| Crystal | Symmetry | Case | Functional | Computed minimum direct energy gap [eV] |
|---|---|---|---|---|
| Li2O | Fm-3m, no. 225 | (110) plane strained biaxially by +1.6% | PBEsol | 5.112 |
| Cs5AuI4 | I4/mmm, no. 139 | - | LDA | 2.699 |